formula, space group, method, remark, mixing energy relative to CdAs2 and MgAs2 in the I4122 structure [meV atom⁻¹]
CdMg3As8, "C222, orthorhombic", hybrid DFT (HSE06), doubtful: it includes the strain energy of another functional's geometry, -0.149